DFT results

At the r2SCAN+rVV10 level, AlCl3 adsorbed on a full inhibitor layer of aniline (bound by aniline → C6H6N* + ½ H2; 2.0 per nm²), less one molecule per cell, on clean W(110) surface (1.48 nm² surface unit cell) (remark: not checked against measurements) shows an energy of molecular adsorption, with negative values meaning bound of -3.09 eV.
At the r2SCAN+rVV10 level, the reaction Si-O + H2O → Si-OH + H-O of one molecule with one Si-O bond in amorphous Al2SiO5 (at one 1.61 Å bond picked as typical, with the attacked Si bonded to 4 O, and the leaving O to 2 Si at an angle of 144° to the bond) (remark: this method missed its lab check on reaction energies; a learned potential made the glass; the search is unsure in glasses with a metal) shows a G(products) − G(reactants) at 25 °C with each gas at 1 bar of 0.84 eV, a G(products) − G(reactants) at 400 °C with each gas at 1 bar of 1.46 eV and a G(products) − G(reactants) at 900 °C with each gas at 1 bar of 2.25 eV.
At the HSE06 on r2SCAN geometries level, an O atom (bonded to 4 Zn; 3.48 Å from the defect) at interstitial H (charge +1; as a hydroxyl; nearest metals Zn at 2.4 Å, Zn at 2.4 Å, Zn at 2.5 Å, Zn at 2.9 Å and Zn at 2.9 Å) in amorphous In-Zn-O with In:Zn = 1:3 (remark: such values missed their lab check; a learned potential made the glass) shows a nuclear quadrupole coupling constant C_Q of ¹⁷O of -1.14 MHz.
At the transition-state theory on rev-vdW-DF2//r2SCAN+rVV10 level, RuO4 adsorbed on a full inhibitor layer of 1,2,4-triazole (bound by triazole → C2H2N3* + ½ H2; 5.4 per nm²), less one molecule per cell, on clean Cu(111) surface (1.48 nm² supercell, gas pressure 10 Pa) (remark: not checked against measurements; the inhibitors move aside, over an unknown barrier; with estimated vibrations) shows a log10 of the equilibrium fractional coverage of the molecular (non-dissociated) precursor state at 250 °C, ignoring its reactions of 0.0.
At the DFT-HSE06 level, fluorine substituting for oxygen in amorphous indium gallium zinc oxide (In:Ga:Zn = 1:1:2) (O site with In–O bonds of 2.04 and 2.17 Å and Zn–O bonds of 2.07 and 2.10 Å before substitution) (remark: a learned potential made the glass; not checked against measurements; one site in one model) shows a V_O filling energy per ½F₂ (charge 0 vacant, +1 occupied, εF at the CBM, negative if energy is released) of -3.52 eV and a V_O filling energy per ½F₂ (charge +2 vacant, +1 occupied, εF at the CBM, negative if energy is released) of -4.85 eV.
At the r2SCAN-D4/SMD//B3LYP-D4 level, the aqueous SiF₃-SnH₃ + OH⁻ reaction (Si–Sn cleavage, SiGeSn cluster model) (extra explicit waters: 3, etchant: 1 M, mechanism: associative) (remark: this method missed its lab check; the change with temperature is unreliable; rough, as its top isn't a saddle) shows a per-bond log10 TST rate (rate in s⁻¹) for 1 M etchant at T = 80 °C of 6.6.
At the DFT-r2SCAN level, an O atom (neighbours Zn at 1.95 Å (which has 4 O), Zn at 1.97 Å (5 O), In at 2.11 Å (5 O), Zn at 2.13 Å (4 O); 2.52 Å from the defect) at interstitial H (charge 0; as unbonded H; nearest metals Zn at 2.3 Å, Ga at 2.5 Å, Zn at 2.7 Å, Ga at 2.7 Å and In at 2.7 Å) in amorphous In-Ga-Zn-O (In:Ga:Zn = 1:2:1) (remark: a learned potential made the glass; this form is never the stable one in HSE06) shows a ¹⁷O Fermi contact term of -13.7 MHz, a principal value of A(¹⁷O) with the smallest magnitude of -5.3 MHz, a ¹⁷O HFC tensor principal value of intermediate magnitude of -5.5 MHz and a principal ¹⁷O hyperfine coupling constant of largest magnitude of -30.4 MHz.
At the DFT-r2SCAN level, the point defect Nᵢ in monoclinic ZrO₂ (charge +3, C1 symmetry, local vibrational mode: the highest of 3, mainly a stretch of O-N) shows a mode kinetic energy fraction on the defect N of 0.57, a fractional contribution to the kinetic energy of the mode from one oxygen atom located 1.26 Å from the defect nitrogen of 0.36 and a fractional contribution to the kinetic energy of the mode from one oxygen atom located 1.28 Å from the defect nitrogen of 0.06.
At the r2SCAN+rVV10 level, polar orthorhombic (Pca21) Hf0.5Zr0.5O2 with S on 6.25% of the anion sites (zero stress, one Hf₁₆Zr₁₆O₆₀S₄ special quasirandom structure (SQS)) (remark: not checked against measurements) shows an average ion-clamped dielectric constant ε∞ of 5.32.
At the DFT-PBEsol level, Hf₀.₅Zr₀.₅O₂ (polar orthorhombic Pca2₁) doped with Dy on 18.8% of the cation sublattice and charge-balanced by vacancies on 4.69% of O sites (zero stress, one Hf₁₃Zr₁₃Dy₆O₆₁ special quasirandom structure (SQS)) (remark: not checked against measurements; the polar phase is strongly distorted; a more distorted form of the stress-free polar phase is lower) shows a lattice parameter a of 5.231 angstrom, a b-axis lattice parameter of 5.123 angstrom and a c-axis lattice parameter of 5.130 angstrom.
According to harmonic transition-state theory on optB88-vdW//rev-vdW-DF2, NH* → H* + N* on NH-precovered Ir(111) (5.8 NH/nm²) (1.03 nm² surface supercell) (remark: the same calculation in rev-vdW-DF2 missed its lab check on clean surfaces' barriers; the layer rearranges into a higher form than its reference, and a lower one may exist) has a log10(kf/s⁻¹) at 200 °C of 4.2, a log10(kf/s⁻¹) at 300 °C of 5.8, a log10(kf/s⁻¹) at 400 °C of 6.9 and a log10 of the reverse rate constant in s⁻¹ at 300 °C, per site at unit coverages of 4.9.
According to harmonic transition-state theory on RPBE//rev-vdW-DF2, the surface reaction Mo(CH₃)Cl₃_ads → MoCl₃_ads + CH₃_ads over Mo(111) (remark: only an estimate, as no saddle converged; further bonds break past the saddle) has a log10(kf/s⁻¹) at 200 °C of 13.0, a log10(kf/s⁻¹) at 300 °C of 13.1, a log10(kf/s⁻¹) at 400 °C of 13.1 and a log10 of the reverse rate constant in s⁻¹ at 300 °C, per site at unit coverages of 4.3.